DFT-r2SCAN predicts that a Ga atom (bonded to 5 O; 3.92 Å from the defect) at an O vacancy holding one H (charge +1; as H on metal; the missing O was bonded to 1 In and 2 Ga; nearest metals Ga at 1.9 Å, In at 2.1 Å, Ga at 2.4 Å, Zn at 2.8 Å and In at 3.6 Å) in amorphous In-Ga-Zn-O (In:Ga:Zn = 1:2:1) (remark: not checked against measurements; a learned potential made the glass; without the cell's charged background, about 0.2 eV higher per unit of positive charge; with the core hole its sign may differ) has an initial-state contribution to the Ga 1s binding energy shift from the average over Ga atoms in the defect-free film of 0.09 eV and a Ga 1s binding energy shift without final-state effects, relative to the same atom in the absence of the defect of -0.01 eV.
DFT-r2SCAN gives a Ga atom (bonded to 4 O; to 5 O without the defect; 2.63 Å from the defect) at an O vacancy with one H 2.9 Å away (charge -1; as H on metal; the missing O was bonded to 2 In and 2 Ga; the metals nearest to the vacant site are Zn at 0.9 Å, In at 2.2 Å, In at 2.4 Å, Ga at 2.6 Å and Zn at 3.4 Å) in amorphous In-Ga-Zn-O (In:Ga:Zn = 2:3:1) (remark: not checked against measurements; a learned potential made the glass; metals trap two of the electrons, and in HSE06 such forms are almost never as stable as charge +1; without the cell's charged background, about 0.2 eV higher per unit of positive charge; with the core hole its sign may differ) an initial-state contribution to the Ga 1s binding energy shift from the average over Ga atoms in the defect-free film of 0.09 eV and a Ga 1s binding energy shift without final-state effects, relative to the same atom in the absence of the defect of -0.03 eV.
DFT-r2SCAN gives a Ga atom (with a share of the trapped electrons; neighbours O at 1.89, 1.94 and 1.95 Å; nearest metal Ga at 2.49 Å; 2.39 Å from the defect) at interstitial H (charge -1; as a hydroxyl; nearest metals Ga at 2.4 Å, Ga at 2.5 Å, Ga at 2.6 Å, Ga at 2.6 Å and Ga at 2.9 Å) in amorphous Ga-Zn-O with Ga:Zn = 5:1 (remark: not checked against measurements; a learned potential made the glass; metals trap two of the electrons; includes a lasting rearrangement of the glass; without the cell's charged background, about 0.2 eV higher per unit of positive charge; with the core hole its sign may differ) an initial-state contribution to the Ga 1s binding energy shift from the average over Ga atoms in the defect-free film of 0.25 eV and a Ga 1s binding energy shift without final-state effects, relative to the same atom in the absence of the defect of 0.19 eV.
DFT-r2SCAN predicts that a Ga atom (bonded to 4 O; 3.42 Å from the defect) at an O vacancy holding one H (charge -1; as H on metal; the missing O was bonded to 1 In, 2 Ga and 1 Zn; nearest metals Ga at 1.7 Å, Zn at 2.1 Å, In at 2.3 Å, Ga at 2.6 Å and Ga at 3.4 Å) in amorphous In-Ga-Zn-O (In:Ga:Zn = 1:4:1) (remark: not checked against measurements; a learned potential made the glass; metals trap two of the electrons, and in HSE06 such forms are almost never as stable as charge +1; includes a lasting rearrangement of the glass; without the cell's charged background, about 0.2 eV higher per unit of positive charge; with the core hole its sign may differ) has an initial-state contribution to the Ga 1s binding energy shift from the average over Ga atoms in the defect-free film of -0.34 eV and a Ga 1s binding energy shift without final-state effects, relative to the same atom in the absence of the defect of 0.00 eV.